First-principles data

Formula  Symmetry  Case  Theory  Remark  Result
Sb4Se3  C2/m  P substituting for Se (site 3 of 3), 1 in 18  vdW-DF2  -  density of states within about 0.4 eV of the Fermi level 0.144 states/eV per atom
ordered Ca4LaY3Te7.5S0.5  Cm  -  PBEsol  -  density of states within about 0.4 eV of the Fermi level 0.424 states/eV per atom
1T-TaS2  -  -  rVV10  -  density of states within about 0.4 eV of the Fermi level 0.486 states/eV per atom
Fe13Ge3  Pm-3m  Ir-for-Fe substitution (site 2 of 4), 1 in 26  BEEF-vdW  -  density of states within about 0.4 eV of the Fermi level 0.891 states/eV per atom; spin polarisation near the Fermi level -31.92 %; net spin moment of the cell 55.39 μB; largest spin moment on one atom 2.552 μB
orthorhombic CoLa2O4  Cmce  neutral O monovacancy (6-fold site), 28-atom cell  HSE06  -  density of states within about 0.4 eV of the Fermi level 0.000 states/eV per atom; net spin moment of the cell 10 μB; largest spin moment on one atom 2.617 μB
Cu10HfY  Pmmm  -  MGGAC  -  density of states within about 0.4 eV of the Fermi level 0.576 states/eV per atom
Al6Ga2Ag3  R-3m  -  BEEF-vdW  doubtful  density of states within about 0.4 eV of the Fermi level 0.331 states/eV per atom
SmRu3B2  P6/mmm  -  HSE06  -  density of states within about 0.4 eV of the Fermi level 0.463 states/eV per atom; spin polarisation near the Fermi level 32.21 %; largest spin moment on one atom 5.202 μB
Pd4FeTi  Cmmm  neutral Pd on the Fe site, 36-atom cell  r2SCAN  doubtful  density of states within about 0.4 eV of the Fermi level 0.604 states/eV per atom; spin polarisation near the Fermi level -36.40 %; net spin moment of the cell 15.51 μB; largest spin moment on one atom 3.189 μB
L10 VIr  P4/mmm  Li substituting for V, 1 in 16  PBEsol  doubtful: the average over energy may be far from the value at the Fermi level itself, and can even change the other way  density of states within about 0.4 eV of the Fermi level 1.048 states/eV per atom
ordered Hf0.5Zr1.5C  P-3m1  Ta-for-Hf substitution, 16.7% Ta  PBEsol  -  density of states within about 0.4 eV of the Fermi level 0.802 states/eV per atom
Hf2VRh5  Pbam  Ti substituting for Hf, 1 in 8  WC  -  density of states within about 0.4 eV of the Fermi level 0.750 states/eV per atom
SnHf4AsN2  P-6m2  neutral Hf on the Sn site, 32-atom cell  PBEsol  doubtful  density of states within about 0.4 eV of the Fermi level 0.399 states/eV per atom
W3NbTa2  C2/m  Mo-for-Ta substitution (site 2 of 3), 1 in 12  PBEsol  -  density of states within about 0.4 eV of the Fermi level 0.645 states/eV per atom
InNi2La  Pmma  Cd-for-In substitution, 1 in 8  r2SCAN+SOC  -  density of states within about 0.4 eV of the Fermi level 0.657 states/eV per atom
Y2ZnAl  P4/mmm  neutral H interstitial, 32-atom cell  r2SCAN+SOC  -  density of states within about 0.4 eV of the Fermi level 0.520 states/eV per atom
ZnNi6Mn  P4/mmm  -  optB88-vdW  -  density of states within about 0.4 eV of the Fermi level 1.148 states/eV per atom; spin polarisation near the Fermi level -8.39 %; largest spin moment on one atom 3.084 μB
Zr3O  P6322  -  PBEsol  -  density of states within about 0.4 eV of the Fermi level 0.699 states/eV per atom
AlPtRhMg  F-43m  Fe-for-Rh substitution, 1 in 8  optPBE-vdW  doubtful  density of states within about 0.4 eV of the Fermi level 0.397 states/eV per atom
FeTaTiHf  Fmmm  -  r2SCAN  -  density of states within about 0.4 eV of the Fermi level 1.004 states/eV per atom; spin polarisation near the Fermi level -6.27 %; largest spin moment on one atom 1.371 μB; energy of mixing from Ti2TaFe and Hf2TaFe in the I4/mmm structure 12.30 meV/atom
CuBa2O3  Immm  -  vdW-DF2  doubtful: a missing or small moment may come from starting with too little spin, or none  density of states within about 0.4 eV of the Fermi level 0.127 states/eV per atom
Ni3Co3Fe  P63/m  -  HSE06  -  density of states within about 0.4 eV of the Fermi level 0.439 states/eV per atom; spin polarisation near the Fermi level -50.06 %; largest spin moment on one atom 3.267 μB
SnGe7  Imm2  neutral Sn vacancy, 32-atom cell  r2SCAN  -  density of states within about 0.4 eV of the Fermi level 0.159 states/eV per atom
BaCu2Sb2  P4/nmm  neutral Ba vacancy, 30-atom cell  HSE06  -  density of states within about 0.4 eV of the Fermi level 0.326 states/eV per atom